Calculations on Mg₈HfZr₃Pb₄ (I4/mmm) with HISS yield a density of states within about 0.4 eV of the Fermi level of 0.364 states/eV per atom and an energy of mixing from Mg2HfPb and Mg2ZrPb in the P4/mmm structure of -0.820 meV/atom. With GGA-PBEsol, we obtain for ordered PdSe₀.₂₅S₁.₇₅ (R3) a density of states within about 0.4 eV of the Fermi level of 0.582 states/eV per atom. Calculations on Au substituting for Cu in YCu4Al2 (I4/mmm) (1 in 16) with GGA-PBEsol yield a density of states within about 0.4 eV of the Fermi level of 0.361 states/eV per atom. Calculations on a neutral Ru-site vacancy (site 1 of 2) in Ca₂Ru₂O₇ (Imma) (44-atom cell) with HSE yield a density of states within about 0.4 eV of the Fermi level of 0.058 states/eV per atom, a spin polarisation near the Fermi level of 94.91 %, a net spin moment of the cell of 8 μB and a largest spin moment on one atom of 1.865 μB. Calculations on TaNb₈ (Immm) with r²SCAN yield a density of states within about 0.4 eV of the Fermi level of 1.337 states/eV per atom. With HSE, we obtain for Cd incorporated on the Zn sublattice (12-fold site) in BaZn₆Si₂ (P4/mmm) (1 in 24) a density of states within about 0.4 eV of the Fermi level of 0.231 states/eV per atom. Calculations on S incorporated on the C sublattice in α-Ti₃C₂Si (1 in 16) with DFT-LDA yield a density of states within about 0.4 eV of the Fermi level of 0.343 states/eV per atom. With r2SCAN-L, we obtain for Al substituting for Sn in Nb6FeSn (Pm-3) (1 in 4) a density of states within about 0.4 eV of the Fermi level of 1.007 states/eV per atom. Calculations on Au substituting for Pt (next to 4 Co, 4 Mn, 2 Ni and 2 Pt) in Mn3Co2Pt2Ni5 (Pm) (1 in 4) with r²SCAN (remark: doubtful: the cell isn't fully relaxed) yield a density of states within about 0.4 eV of the Fermi level of 0.604 states/eV per atom, a spin polarisation near the Fermi level of -43.91 %, a net spin moment of the cell of 38.51 μB and a largest spin moment on one atom of 3.800 μB. Calculations on a neutral Pd antisite on the As site in La₂PdAs (Cmcm) (32-atom cell) with SOGGA yield a density of states within about 0.4 eV of the Fermi level of 0.695 states/eV per atom. With GGA-PBEsol, we obtain for Pb incorporated on the Ta sublattice in D022 TaAl₃ (I4/mmm) (1 in 9) a density of states within about 0.4 eV of the Fermi level of 0.302 states/eV per atom. With DFT-LDA, we obtain for a neutral Ga-site vacancy (site 2 of 3) in Co₆Ga₅Al (Cmmm) (36-atom cell) a density of states within about 0.4 eV of the Fermi level of 0.532 states/eV per atom. With GGA-PBEsol, we obtain for Pd₁₂Zn₃Bi (P4/mmm) a density of states within about 0.4 eV of the Fermi level of 0.776 states/eV per atom. With r²SCAN, we obtain for V substituting for Sc (3-fold site) in Sc4InN3 (P63/mmc) (1 in 24) a density of states within about 0.4 eV of the Fermi level of 0.274 states/eV per atom. With r²SCAN, we obtain for ZrNbSb (Pnma) a density of states within about 0.4 eV of the Fermi level of 0.456 states/eV per atom. Calculations on Ti₈MoSi₃C₃ (Cm) (middle pair) with DFT-LDA yield a density of states within about 0.4 eV of the Fermi level of 0.559 states/eV per atom. Calculations on a neutral La vacancy (site 1 of 3) in CaLa3Pt2 (Pmc21) (24-atom cell) with HISS yield a density of states within about 0.4 eV of the Fermi level of 0.715 states/eV per atom. With r2SCAN+D3(BJ), we obtain for a neutral Ag-site vacancy (site 2 of 3) in Ag₆Cu (I4/mmm) (35-atom cell) a density of states within about 0.4 eV of the Fermi level of 0.255 states/eV per atom. With HSE, we obtain for neutral C at an interstitial site in YMnCrSi₂ (I-4m2) (25-atom cell) a density of states within about 0.4 eV of the Fermi level of 0.276 states/eV per atom, a spin polarisation near the Fermi level of 11.01 %, a net spin moment of the cell of 3.119 μB and a largest spin moment on one atom of 3.897 μB. Calculations on ZrIr2Pd (P4/mmm) with HSE yield a density of states within about 0.4 eV of the Fermi level of 0.519 states/eV per atom. Calculations on a neutral Si-site vacancy (site 2 of 7) in Sn₄GeSi₇ (Cm) (36-atom cell) with GGA-PBEsol (remark: doubtful: it relaxed to a cell whose proportions differ from the given one's by over 8%) yield a density of states within about 0.4 eV of the Fermi level of 0.189 states/eV per atom. Calculations on a neutral In vacancy in Nb2In (I4/mmm) (27-atom cell) with r²SCAN yield a density of states within about 0.4 eV of the Fermi level of 0.804 states/eV per atom. Calculations on Sc₂Bi (P4/nmm) with GGA-PBEsol yield a density of states within about 0.4 eV of the Fermi level of 0.897 states/eV per atom. Calculations on Sb incorporated on the Fe sublattice in cubic BaFeO₃ (Pm-3m) (1 in 7) with GGA-PBEsol yield a density of states within about 0.4 eV of the Fermi level of 0.221 states/eV per atom, a spin polarisation near the Fermi level of -29.65 %, a net spin moment of the cell of 22.02 μB and a largest spin moment on one atom of 2.849 μB. Calculations on YZr₂N₃ (I4/mmm) with DFT-LDA yield a density of states within about 0.4 eV of the Fermi level of 0.268 states/eV per atom. With PBEsol+U, we obtain for Ca incorporated on the La sublattice in rhombohedral perovskite LaCuO₃ (1 in 8) a density of states within about 0.4 eV of the Fermi level of 0.265 states/eV per atom. With OFR2, we obtain for neutral Kr at an interstitial site in La₃Se₂S (P-3m1) (24-atom cell) a density of states within about 0.4 eV of the Fermi level of 0.558 states/eV per atom. Calculations on Nb substituting for Sc (8-fold site) in Sc5Ge3 (P63/mcm) (5% Nb) with HSE yield a density of states within about 0.4 eV of the Fermi level of 0.436 states/eV per atom. Calculations on Pt incorporated on the Cu sublattice (site 2 of 3) in Sr₄Cu₃Ga (Pmm2) (1 in 12) with r2SCAN+SOC yield a density of states within about 0.4 eV of the Fermi level of 0.636 states/eV per atom. With SG4, we obtain for V3Ni5 (Pbam) a density of states within about 0.4 eV of the Fermi level of 1.062 states/eV per atom. Calculations on Au incorporated on the Ir sublattice in Mg₂Ir₂Si (C2/m) (1 in 12) with r²SCAN yield a density of states within about 0.4 eV of the Fermi level of 0.348 states/eV per atom. With GGA-PBEsol, we obtain for a neutral Kr interstitial in Ca6InO8 (Fm-3m) (30-atom cell) a density of states within about 0.4 eV of the Fermi level of 0.311 states/eV per atom.